[transition-state theory on RPBE//r2SCAN+rVV10] adsorbate-free Si(001)-(2×1) strained biaxially by +1.5% in the surface plane, reaction Ga (adatom) + Si (top layer) → Ga (top layer) + Si (adatom) (an adatom's exchange into the top layer), surface cell area 2.44 nm² (remark: not checked against measurements; a bare dimer is flat rather than buckled in some state; its electronic state is in doubt; on this stretched face a flat dimer may be lower): log10 of the rate constant of crossing the barrier in s⁻¹ (400 °C) = 2.0, log10 of the rate constant of crossing the barrier in s⁻¹ (600 °C) = 4.4, log10 of the rate constant of crossing the barrier in s⁻¹ (800 °C) = 6.0, log10 of the rate constant of crossing the barrier in s⁻¹ (1000 °C) = 7.1
[PBEsol ΔSCF on r2SCAN+rVV10 geometries] gaseous tantalum pentafluoride (TaF5), Ta atom (bonded to 5 F), isolated molecule (remark: its lab check passed, but lacked some of these elements; its calibration, in a metal, may not carry over; less sure for a transition metal in a compound): core-level Ta 4f7/2 binding energy (from the vacuum level, calibrated to one measured line) = 35.33 eV
[DD-PBE0 on HSE06 geometries] anatase TiO2 in I41/amd, titanium monovacancy, charge -3, spin 1/2, about C2v symmetry, nucleus: O with 3 Ti at 1.94 to 1.99 Å, 2.66 Å from the atom with the most spin, mean of 4 alike (remark: this charge is never the stable one): isotropic ¹⁷O hyperfine coupling a = -10.2 MHz, axial ¹⁷O hyperfine coupling b (A∥ = a + 2b) = -8.31 MHz, quadrupole coupling eQVzz/h of ¹⁷O = -1.18 MHz, net spin on the atom (in its Voronoi cell) = 0.049 electrons
[r2SCAN+rVV10] AlCl adsorbed on hydroxylated α-Al2O3(0001), with 15.3 bridging OH per nm², coverage 0.73 per nm², intact (remark: partly dissociated, with a bond stretched by over 18%): net Bader charge on the adsorbate = 0.12 e, vacuum level shift on adsorption = 1.52 eV
[one-shot HSE06 on r2SCAN+rVV10 orbitals and geometries] vacuum-separated HfO2 (100) slab containing 6 cation layers and constructed from the monoclinic structure (space group P21/c), surface loading of 4 H2O for every 27 Å² of each face (remark: not checked against measurements; some molecules are loosely bound and turn easily; sensitive to the arrangement of H): change in ionisation energy from the bare film (from the bulk band edge, mean of both faces) = -0.20 eV
[HSE06 on r2SCAN geometries] low-density amorphous InGaZnO4 (5.24 g/cm³), Ga atom (bonded to 4 O; 3.01 Å from the defect) at an O vacancy holding one H (charge +1; as H on metal; the missing O was bonded to 1 Ga and 2 Zn; nearest metals Ga at 1.9 Å, Zn at 2.1 Å, Zn at 2.2 Å, Zn at 3.0 Å and Ga at 3.0 Å) (remark: such values missed their lab check; a learned potential made the glass; includes a lasting rearrangement of the glass; the sign means little, as η is near 1): quadrupole coupling C_Q of ⁷¹Ga = 15.3 MHz
[transition-state theory with Eckart tunneling on PW6B95-D3(BJ)//ωB97X-D3(BJ)] gas-phase ligand exchange WH2Cp2 + Zn(C2H5)2 → WH(C2H5)Cp2 + ZnH(C2H5) (remark: not checked against measurements; part of the path wasn't followed, so the barrier may be higher): log10 of the rate constant in cm³ molecule⁻¹ s⁻¹ (100 °C, high-pressure limit) = -32.9, log10 of the rate constant in cm³ molecule⁻¹ s⁻¹ (200 °C, high-pressure limit) = -29.4, log10 of the rate constant in cm³ molecule⁻¹ s⁻¹ (300 °C, high-pressure limit) = -27.0, log10 of the rate constant in cm³ molecule⁻¹ s⁻¹ (400 °C, high-pressure limit) = -25.4
[r2SCAN+rVV10] layered hexagonal (held flat) AlN with Sc on 41.7% of the cation sites, clamped to the wurtzite phase's (0001) plane at -1% biaxial strain, one quasi-random Al28Sc20N48 cell: mean Bader charge of Al = 2.51 e, mean Bader charge of Sc = 1.85 e, mean Bader charge of N = -2.24 e
[r2SCAN] diamond cubic Si in Fd-3m, chromium at a substitutional site (remark: may be far off, from a poor partition): Bader charge of the Cr atom (defect charge 0) = 0.63 e, Bader charge of the Cr atom (defect charge -1) = 0.62 e
[r2SCAN] amorphous oxide of Ga and Zn in the atomic ratio 5:1, O atom (bonded to 3 Ga at 1.88 to 1.92 Å), sample 1, generated by quenching, no defect introduced (remark: such values missed their lab check; a learned potential made the glass): quadrupole coupling C_Q of ¹⁷O = 5.57 MHz, field-gradient asymmetry η = 0.81
[scalar-relativistic r2SCAN] B + B system (two neutral atoms in free space), lowest state found, impact parameter b = 0, vs. Ecm (remark: not checked against measurements): distance of closest approach (at 1000 eV) = 0.1621 Å, distance of closest approach (at 3000 eV) = 0.0777 Å
[B2GP-PLYP-D3(BJ)//ωB97X-D3(BJ)] dissociative electron attachment to gas-phase GeF2(NH2) yielding F⁻ and GeF(NH2) (remark: not checked against measurements): thermochemical threshold energy at 0 K = -0.24 eV
[CCSD(T)//ωB97X-D3(BJ)] gas-phase dissociative electron attachment e⁻ + ReO(OMe) → ReO⁻ + OCH3 (remark: not checked against measurements; some of this molecule's thresholds have a large triples correction): thermochemical threshold energy at 0 K = 3.06 eV
[harmonic transition-state theory on r2SCAN+rVV10//rev-vdW-DF2] the reaction cyclo[C(CH3)(SiI3)CHCHCHCH]* → (MeCp)* + SiI3* on Si-terminated PtSi(011) (axes b < a < c) (remark: the same calculation in rev-vdW-DF2 missed its lab check on barriers): log10 of the forward rate constant in s⁻¹ (200 °C) = 0.6, log10 of the forward rate constant in s⁻¹ (300 °C) = 3.0, log10 of the forward rate constant in s⁻¹ (400 °C) = 4.7, log10 of the reaction probability per collision from the gas (300 °C) = 0.0
[transition-state theory on rev-vdW-DF2//r2SCAN+rVV10] clean (110) surface of molybdenum, reaction [C4H7O]* + Mo(cht)(CO)3 → [C4H7O]Mo(cht)(CO)2* + CO (Mo(cht)(CO)3 = tricarbonyl(cycloheptatriene)molybdenum) at a full inhibitor layer of butanal (bound by butanal → C4H7O* + ½ H2; 5.9 per nm²), in-plane cell area 1.54 nm², pressure of the gas 10 Pa (remark: not checked against measurements; from a constrained structure, not a true saddle; with estimated vibrations): Arrhenius activation energy of the reaction from the adsorbed state (250 °C) = 3.96 eV, log10 of the rate constant of the reaction from the adsorbed state in s⁻¹ (250 °C) = -28.5, log10 of the reaction probability per collision (250 °C) = -43.0
[r2SCAN] interstitial H near the interface of HfO2 on In-terminated InP(001), 1.5 Å into the InP from interface 2, the lower cation-terminated (001) face of InP against HfO2, bonded to 1 P at charge +1, bonded to 1 P at charge -1, Fermi level at the VBM of InP, against H2 molecules (remark: one site in one model; not checked against measurements): formation energy (charge +1) = -0.77 eV, formation energy (charge -1) = 2.10 eV
[transition-state theory on ωB97M-V//r2SCAN+rVV10] methylated amorphous SiO2 (a model of SiOCH), with 2.8 Si-CH3 and 1.4 OH per nm², reaction O-[C4H12NSi]* + Ru(EtCp)2 → O-Ru(EtCp)* + [C4H12NSi]EtCp (Ru(EtCp)2 = bis(ethylcyclopentadienyl)ruthenium) at a full inhibitor layer of bis(dimethylamino)dimethylsilane (bound by SiMe2(NMe2)2 + H* → SiC4H12N* + C2H7N; 0.7 per nm²), 1.45 nm² cell, gas at 10 Pa (remark: not checked against measurements; a higher saddle may lie on the way; from a constrained structure, not a true saddle; one patch of a glass that a learned potential made; the slab may have a lower form; with estimated vibrations): log10 of the rate constant of the reaction from the adsorbed state in s⁻¹ (250 °C) = -25.3
[r2SCAN+rVV10] amorphous carbon-doped silicon oxide (SiCOH) with a methyl/Si molar ratio of one third (represented by Si30C10O55H30), reaction Si-O + HCl → Si-Cl + H-O of one molecule with one Si-O bond, in the activated complex formed at one typical bond 1.63 Å long, with 3 O and 1 C around the attacked silicon and 2 Si around the outgoing oxygen at 144° to the bond (remark: the glass is a bond-switching model; the highest of 2 saddles): imaginary wavenumber with the rest of the glass held still = 226 cm-1, distance from the attacked Si to the leaving O = 1.91 Å, distance from the attacked Si to the molecule's Cl = 2.26 Å, distance from the molecule's Cl to the transferred H = 3.02 Å, distance from the leaving O to the transferred H = 0.97 Å
[ωB97M-V//ωB97X-D3(BJ)] gaseous W(CO)5(OH2), name: aquapentacarbonyltungsten (remark: not checked against measurements; far from the other functionals): vertical ionization energy = 7.49 eV, adiabatic ionization energy = 7.18 eV
[r2SCAN+rVV10] Ir adatom on a free-standing 1T-HfS2 monolayer containing a single top-layer S vacancy (remark: not checked against measurements): barrier to pass through the sheet from where it lands (from above) = 1.73 eV, barrier to pass through the sheet from where it lands (from below) = 1.56 eV
[RPBE on rescaled rev-vdW-DF2 geometries] substitutional O at a lattice site 3.9 Å below the stepped Ru(10-15) surface, O displaced from the lattice site after relaxation (remark: the same calculation in rev-vdW-DF2 missed its lab check on pure metals): substitution energy (O taken from gaseous H2O minus H2, Ru returned to solid Ru) = 3.93 eV
[r2SCAN] cubic AlNi in Pm-3m, freestanding 0.74-nm-thick (111)-oriented thin film, 9-atomic-layer slab, Al termination on both surfaces, ordered N overlayer adsorbed on the upper one at a coverage of 7.1 atoms/nm²: relaxed interlayer spacing (layers 1 and 2 from the top) = 1.057 Å, relaxed interlayer spacing (layers 2 and 3 from the top) = 0.495 Å, relaxed interlayer spacing (layers 3 and 4 from the top) = 0.963 Å
[r2SCAN] Ga dangling bond (backed by three N) with added F near the interface of SiO2 on the polar faces of Al0.25Ga0.75N, in Al0.25Ga0.75N, 0.5 Å from the metal-polar Al0.25Ga0.75N(0001)/SiO2 interface (no. 1) (remark: one site in one model; shallow levels aren't counted; a lower structure may be missing; the passivant doesn't stay bonded at the defect; the defect moves or rebonds away from this site): stable charge across the gap of Al0.25Ga0.75N = 0.00 e
[LAK on r2SCAN geometries] amorphous oxide of In and Zn in the atomic ratio 1:3, O atom (bonded to 2 In and 2 Zn at 1.95 to 2.24 Å), sample 4, generated by quenching, no defect introduced (remark: such values missed their lab check; a learned potential made the glass): quadrupole coupling C_Q of ¹⁷O = -1.48 MHz
[ωB97M-V//ωB97X-D3(BJ)] gas-phase dissociative electron attachment e⁻ + MoCp2(OMe)2 → MoCp(OMe)2 + Cp⁻ (remark: not checked against measurements): thermochemical threshold energy at 0 K = 0.44 eV
[r2SCAN on r2SCAN+rVV10 geometries] clean (100) surface of TiN, Cl atom (bonded to Ti of the surface) of reacted SiHCl3 (split into Cl2HSi (on Ti) and Cl (on Ti)), adsorption density 0.86 nm⁻² (remark: other products may be lower): Bader charge of Cl (ground state) = -0.69 e, Bader charge of Cl (with the core hole, counting its charge) = -0.01 e, adsorbate's gain of Bader electrons with the core hole (which overstates the charge transfer) = 0.42
[r2SCAN on HSE06 geometries] wurtzite GaN in P63mc, Sn on Ga's site next to a vacancy of Ga, charge -1, spin 1/2, about C1 symmetry, nucleus: Ga with 4 N at 1.95 Å, 3.48 Å from the atom with the most spin (remark: the isotropic part lacks core polarization; in a test radical the isotropic part was over 25% off the all-electron value): isotropic ⁶⁹Ga hyperfine coupling a = -8.74 MHz, axial ⁶⁹Ga hyperfine coupling b (A∥ = a + 2b) = 0.49 MHz
[ωB97M-V//ωB97X-D3(BJ)] gas-phase dissociative electron attachment e⁻ + ZrCp(NMe2)2 → Zr(NMe2)2 + Cp⁻ (remark: not checked against measurements; a ground state's spin is unsure; spin-contaminated): thermochemical threshold energy at 0 K = 2.72 eV
[PBEsol] fluorite-type NiSi2, iron on the nickel site (remark: not checked against measurements): change in formation energy at a hydrostatic volume change of -1.5% = -72 meV, change in formation energy at a hydrostatic volume change of +1.5% = 70 meV, change in formation energy at -2% biaxial strain in the (001) plane = -41 meV, change in formation energy at +2% biaxial strain in the (001) plane = 72 meV, change in formation energy at -1% strain under uniaxial stress along [100] = -5 meV, change in formation energy at +1% strain under uniaxial stress along [100] = 11 meV
[r2SCAN-D4//ωB97X-D3(BJ)] gaseous Os(OH)2, name: dihydroxoosmium (remark: the singlet is spin-contaminated, so the true gap may differ much; a ground state's spin is unsure): electronic energy of the singlet relative to the triplet = 0.11 eV
[PBEsol] Co in P63/mmc, free-standing 0.74 nm thick (11-20) film, 6 atomic layers: relaxed interlayer spacing (layers 1 and 2 from the top) = 1.093 Å, relaxed interlayer spacing (layers 2 and 3 from the top) = 1.269 Å, relaxed interlayer spacing (layers 3 and 4 from the top) = 1.219 Å
[rev-vdW-DF2] N(CH3)2 adsorbed on Si-terminated tetragonal MoSi2(112) precovered with 1.6 N(CH3)2 per nm², 1.24 nm² surface supercell: shortest bond from adsorbate N to surface Si = 1.74 Å, longest C-H bond length within the adsorbate = 1.11 Å, C-N bond length within the adsorbate = 1.45 Å